Relaxed structures from a DFT study of the aqueous equilibrium [Ti(H2O)6]³⁺ + C5H7O2⁻ ⇌ [Ti(C5H7O2)(H2O)4]²⁺ + 2 H2O; ligand, in any protonation state: acetylacetonate

They can include metastable forms and fragments. Learned potentials proposed many of the starting structures.

A dissolved species (5 C, 15 H, 6 O and 1 Ti atoms, charge +2, doublet), relaxed in B3LYP-D4 in a continuum of water:
27
pbc="F F F"
Ti 0.985 -0.524 0.433
C -2.813 -1.154 -1.484
C -1.713 -0.35 -0.864
O -0.696 -1.015 -0.428
C -1.788 1.047 -0.765
C -0.773 1.821 -0.188
C -0.874 3.31 -0.089
O 0.304 1.289 0.291
H -3.637 -0.521 -1.833
H -2.406 -1.734 -2.329
H -3.191 -1.88 -0.745
H -2.672 1.551 -1.152
H -0.805 3.609 0.97
H -0.016 3.767 -0.61
H -1.81 3.687 -0.519
O 2.062 -0.446 -1.35
O 1.584 -2.561 0.505
O 0.296 -0.829 2.377
O 2.776 0.13 1.353
H 2.188 -1.222 -1.921
H 2.824 0.141 -1.487
H 1.809 -3.05 -0.304
H 1.154 -3.191 1.107
H 0.604 -0.312 3.14
H 0.013 -1.697 2.709
H 3.629 0.147 0.888
H 2.965 -0.014 2.295

A dissolved species (5 C, 15 H, 6 O and 1 Ti atoms, charge +2, doublet), relaxed in B3LYP-D4 in a continuum of water:
27
pbc="F F F"
Ti -0.982 -0.106 0.659
C 2.036 -2.48 -1.221
C 1.346 -1.209 -0.843
O 0.289 -1.333 -0.102
C 1.81 0.041 -1.263
C 1.174 1.247 -0.92
C 1.7 2.569 -1.383
O 0.111 1.278 -0.192
H 1.33 -3.128 -1.766
H 2.921 -2.296 -1.841
H 2.33 -3.021 -0.306
H 2.704 0.082 -1.883
H 0.916 3.092 -1.955
H 1.932 3.194 -0.505
H 2.598 2.46 -2.004
O -2.247 1.506 1.335
O -2.244 -1.484 1.608
O 0.012 0.017 2.495
O -2.291 -0.255 -0.971
H -1.866 2.4 1.331
H -2.719 1.416 2.18
H -2.211 -1.703 2.554
H -3.105 -1.777 1.264
H 0.087 -0.735 3.105
H 0.003 0.826 3.033
H -2.879 0.479 -1.218
H -2.755 -1.08 -1.191

A dissolved species (5 C, 15 H, 6 O and 1 Ti atoms, charge +2, doublet), relaxed in B3LYP-D4 in a continuum of water:
27
pbc="F F F"
Ti -0.742 0.47 0.794
C 3.385 0.486 -0.325
C 1.952 0.071 -0.421
O 1.144 0.61 0.438
C 1.506 -0.846 -1.378
C 0.165 -1.252 -1.482
C -0.278 -2.235 -2.52
O -0.75 -0.802 -0.693
H 3.456 1.58 -0.442
H 3.766 0.243 0.68
H 4.005 -0.007 -1.083
H 2.232 -1.264 -2.074
H -0.744 -3.102 -2.024
H -1.051 -1.769 -3.152
H 0.555 -2.574 -3.148
O -0.869 1.811 2.406
O -1.237 2.104 -0.411
O -2.857 0.086 0.981
O -0.489 -1.018 2.246
H -0.959 1.529 3.331
H -1.245 2.705 2.336
H -2.084 2.169 -0.883
H -0.936 3.01 -0.227
H -3.322 -0.264 0.202
H -3.421 0.792 1.339
H 0.009 -0.872 3.068
H -1.189 -1.662 2.444

A dissolved species (5 C, 15 H, 6 O and 1 Ti atoms, charge +2, doublet), relaxed in B3LYP-D4 in a continuum of water:
27
pbc="F F F"
Ti -0.987 -0.069 0.671
C 2.014 -2.498 -1.204
C 1.334 -1.218 -0.834
O 0.265 -1.327 -0.115
C 1.827 0.027 -1.245
C 1.204 1.238 -0.907
C 1.746 2.555 -1.365
O 0.136 1.28 -0.184
H 1.307 -3.138 -1.758
H 2.91 -2.325 -1.813
H 2.29 -3.04 -0.285
H 2.729 0.056 -1.854
H 0.974 3.08 -1.951
H 1.967 3.183 -0.486
H 2.652 2.438 -1.971
O -2.238 1.45 1.477
O -2.135 -1.624 1.535
O -0.009 0.011 2.511
O -2.373 -0.144 -0.884
H -2.848 1.948 0.908
H -1.913 2.066 2.154
H -2.134 -1.808 2.489
H -3.008 -1.881 1.194
H 0.067 -0.751 3.11
H 0.016 0.813 3.06
H -2.909 0.622 -1.151
H -2.881 -0.944 -1.102

A dissolved species (5 C, 15 H, 6 O and 1 Ti atoms, charge +2, doublet), relaxed in B3LYP-D4 in a continuum of water:
27
pbc="F F F"
Ti -0.954 -0.021 0.675
C 2.026 -2.49 -1.186
C 1.346 -1.205 -0.837
O 0.291 -1.301 -0.096
C 1.825 0.032 -1.29
C 1.209 1.249 -0.966
C 1.734 2.556 -1.471
O 0.157 1.306 -0.219
H 1.311 -3.152 -1.703
H 2.906 -2.33 -1.821
H 2.328 -3.003 -0.258
H 2.714 0.048 -1.918
H 0.949 3.059 -2.059
H 1.966 3.21 -0.614
H 2.631 2.426 -2.089
O -2.206 1.494 1.475
O -2.087 -1.576 1.563
O 0.05 0.085 2.501
O -2.336 -0.121 -0.882
H -2.203 1.724 2.419
H -3.108 1.646 1.148
H -2.085 -1.739 2.521
H -2.963 -1.833 1.229
H 0.147 -0.677 3.097
H 0.056 0.886 3.052
H -2.851 0.646 -1.185
H -2.854 -0.918 -1.086

A dissolved species with 12 outer waters (5 C, 39 H, 18 O and 1 Ti atoms, charge +2, doublet), relaxed in B3LYP-D4 in a continuum of water:
63
pbc="F F F"
Ti 0.791 -0.785 -0.395
C 4.017 -3.265 -1.852
C 3.275 -1.984 -1.629
O 2.194 -2.064 -0.917
C 3.737 -0.775 -2.153
C 3.1 0.458 -1.932
C 3.678 1.729 -2.474
O 2.013 0.558 -1.249
H 3.345 -3.998 -2.326
H 4.905 -3.119 -2.479
H 4.319 -3.684 -0.879
H 4.653 -0.784 -2.742
H 2.904 2.278 -3.032
H 3.988 2.371 -1.633
H 4.543 1.541 -3.121
O -0.651 0.691 -0.062
O -0.383 -2.281 0.444
O 1.471 -0.438 1.533
O -0.281 -1.055 -2.199
H -0.884 1.221 -0.866
H -0.72 1.262 0.764
H -0.538 -2.263 1.423
H -1.189 -2.584 -0.042
H 0.97 -0.889 2.259
H 1.667 0.494 1.825
H -0.64 -0.204 -2.555
H -1.05 -1.67 -2.118
O -0.875 2.044 2.175
H 0.068 2.193 2.41
H -1.282 2.939 2.063
O -4.441 -0.41 2.281
H -4.737 -1.296 2.542
H -3.641 -0.232 2.833
O -2.113 0.151 3.643
H -2.21 0.426 4.568
H -1.68 0.914 3.175
O -1.281 1.46 -2.542
H -0.95 2.185 -3.092
H -2.272 1.483 -2.593
O -3.363 -0.34 -0.22
H -3.798 -0.386 0.67
H -2.451 -0.03 -0.046
O -3.97 1.217 -2.38
H -4.456 2.019 -2.135
H -3.894 0.691 -1.545
O 1.503 3.156 -0.281
H 1.576 2.278 -0.714
H 0.554 3.357 -0.289
O -0.309 -1.782 3.064
H -0.988 -1.131 3.383
H -0.162 -2.413 3.784
O 1.86 2.123 2.195
H 2.602 2.464 2.716
H 1.859 2.608 1.329
O -2.367 -2.58 -1.323
H -2.952 -3.291 -1.623
H -2.937 -1.853 -0.961
O -2.036 4.497 1.859
H -1.45 5.14 1.428
H -2.819 4.46 1.286
O 1.61 -4.615 0.268
H 0.729 -4.447 0.637
H 1.835 -3.762 -0.155

A dissolved species with 12 outer waters (5 C, 39 H, 18 O and 1 Ti atoms, charge +2, doublet), relaxed in B3LYP-D4 in a continuum of water:
63
pbc="F F F"
Ti 0.614 0.513 -0.429
C 3 -2.695 -2.15
C 2.655 -1.284 -1.785
O 1.557 -1.107 -1.128
C 3.492 -0.222 -2.154
C 3.232 1.118 -1.84
C 4.179 2.203 -2.248
O 2.182 1.484 -1.179
H 2.234 -3.088 -2.839
H 3.984 -2.764 -2.628
H 2.978 -3.326 -1.248
H 4.399 -0.452 -2.71
H 3.626 2.999 -2.772
H 4.622 2.656 -1.346
H 4.983 1.823 -2.89
O -0.312 2.302 0.126
O -0.89 -0.583 0.402
O 1.482 0.4 1.465
O -0.55 0.617 -2.171
H -1.114 2.55 -0.401
H -0.498 2.517 1.08
H -0.836 -0.824 1.371
H -1.775 -0.837 0.022
H 1.024 -0.174 2.122
H 1.728 1.258 1.932
H -1.272 1.295 -2.158
H -0.953 -0.233 -2.499
O 2.011 2.717 2.607
H 1.066 2.919 2.783
H 2.224 3.243 1.799
O -2.266 -3.763 0.532
H -1.486 -3.678 -0.071
H -2.663 -4.622 0.321
O -0.758 2.91 2.704
H -1.245 3.73 2.876
H -1.172 2.22 3.277
O -1.303 -3.589 3.118
H -0.64 -4.285 3.244
H -1.642 -3.718 2.198
O 2.49 3.973 0.187
H 1.738 4.558 0.008
H 2.316 3.174 -0.355
O -4.389 1.066 -0.416
H -4.039 0.146 -0.409
H -4.504 1.3 0.518
O -1.659 -1.727 -2.889
H -1.783 -1.999 -3.811
H -1.115 -2.428 -2.453
O -1.797 0.892 4.268
H -1.617 1.005 5.215
H -2.761 0.787 4.208
O -3.2 -1.414 -0.629
H -3.123 -2.296 -0.198
H -2.865 -1.55 -1.544
O -0.347 -1.056 2.928
H -0.887 -0.46 3.494
H -0.642 -1.985 3.104
O -0.192 -3.312 -1.22
H 0.452 -2.589 -1.044
H 0.339 -4.062 -1.527
O -2.396 2.482 -1.557
H -2.733 3.239 -2.059
H -3.183 2.024 -1.154
